Calculated properties

CuBe2GaS4 (space group I-42m) | r2SCAN meta-GGA | effective mass of conduction electrons within the a–b plane 0.65 m₀ | electron effective mass along [001] 0.60 m₀